DFT results

compound & space group & case & functional & remark & result \\
\hline
Ga6AlAs4Sb3 & No. 8 & neutral Al on the Sb site (site 2 of 3), 42-atom cell, from the pure elements & PET-OMat-S (machine-learned potential) & - & defect formation energy 1.2 eV \\
Ir4Ni & No. 87 & - & DFT (r2SCAN) & - & volume per atom 14 Å3/atom \\
TiMoSe4 & Cm & sheet, 1 layer & DFT (LDA) & - & workfunction 5.7 eV \\
LaN2(110) surface & No. 225 & 8.1 Å film & DFT (LDA) & doubtful: it includes the strain energy of another functional's geometry & E_surf -2.1 J/m^2 \\
Ag2Nb3Se6Te(010) surface & No. 38 & 15.2 Å film & DFT (r2SCAN) & - & workfunction 4.3 eV \\
CsAlSe2 & C2/c & - & MACE-MPA-0 (machine-learned potential) & - & polycrystalline shear modulus in the Voigt-Reuss-Hill approximation 7.36 GPa; isotropic Young's modulus in the Voigt–Reuss–Hill (VRH) scheme 18.89 GPa; Poisson's ratio (Hill) 0.283; polycrystalline longitudinal sound velocity 2.567 km s⁻¹; speed of sound (shear waves, polycrystal) 1.411 km s⁻¹; θD from elastic constants 142.2 K \\
Co2Pt & - & film, in (001) orientation,, about 11 Å thick, with Ni for the outermost Co & DFT (LDA) & - & workfunction 5.5 eV \\
CrCuAl & P4/nmm & Ga substituting for Al, 1 in 8 & WC & - & density of states within about 0.4 eV of the Fermi energy 0.463 states/eV per atom \\
CuTeSe(001) surface & No. 198 & 6.3 Å film & BLYP & doubtful: it includes the strain energy of another functional's geometry & E_surf -0.1 J/m^2 \\
CsBeBr3(010) surface & No. 36 & 7.1 Å film & hybrid DFT (HSE06) & - & calculated electronic band gap 5.7 eV \\
Mg3Sc3Pd2Au & P-62m & (10-10) surface, 6.2 Å film & hybrid DFT (HSE06) & doubtful: it includes the strain energy of another functional's geometry & E_surf 1.2 J/m^2 \\
V4Pd3AuNi16 & No. 215 & - & DFT (r2SCAN) & - & E_form -0.1 eV/atom \\
Li2UN2 & No. 164 & - & DFT-PBEsol & - & volume per atom 11 Å3/atom \\
PtSbSe & No. 198 & - & hybrid DFT (HSE06) & - & density of states within about 0.4 eV of the Fermi energy 0.345 states/eV per atom \\
VRu2Si & No. 123 & substitutional Ti impurity at the vanadium site, 1 in 8 & DFT (r2SCAN) & doubtful & density of states within about 0.4 eV of the Fermi energy 0.545 states/eV per atom; spin polarisation near the Fermi level 70.49 %; total spin moment ms of the cell 6.585 μB \\
TiMo3Se4Te4 & P3m1 & neutral Mo vacancy (site 2 of 3), 36-atom cell & rVV10 & doubtful & total spin moment ms of the cell 0.367 μB; maximum spin magnetic moment on a single atom 0.082 μB \\
V8Al4CN3 & No. 164 & substitutional Fe impurity at the Al site (site 2 of 2), 25% Fe & PBEsol+DMFT & - & largest persistent d-electron local moment in the paramagnet 1.068 μB; largest instantaneous d-electron local moment 2.145 μB \\
orthorhombic copper germanium selenide & - & substitutional Au impurity at the Ge site, 1 in 5 & DFT (r2SCAN) & - & unit-cell edge length a 3.948 Å; lattice parameter b 11.73 Å; lattice constant c 5.590 Å; ⟨dNN⟩ (dopant site, 4-fold coordination) 2.549 Å; change in cell volume per atom -0.009 % \\
BaCa2Mg(110) surface & No. 99 & 11.6 Å film & DFT (r2SCAN) & - & workfunction 2.6 eV \\
PuPt2Si2 & P4/nmm & (100) surface, 4.2 Å film & SOGGA & not the ground state & density of states within about 0.2 eV of the Fermi energy 2.425 states/eV per atom; spin polarisation near the Fermi level 70.73 %; maximum spin magnetic moment on a single atom 5.243 μB \\
ordered Zr0.5Ti0.5Se2 & No. 10 & substitutional Ta impurity at the Ti site, 1 in 4 & HSE06+D3(BJ) & - & density of states within about 0.4 eV of the Fermi energy 0.258 states/eV per atom \\
H4MnPO5F & No. 2 & neutral vacant H site (site 2 of 4), 24-atom cell, from the pure elements & rVV10 & - & defect formation energy 0.9 eV \\
Mg2CdHgSe4 & No. 121 & - & hybrid DFT (HSE06) & - & calculated largest energy gap near the Fermi level 1.958 eV; calculated gap between the highest occupied and lowest unoccupied levels 1.958 eV \\
B2 cobalt aluminide & - & substitutional Hf impurity at the Al site, 1 in 16 & SOGGA11 & - & density of states within about 0.4 eV of the Fermi energy 0.607 states/eV per atom \\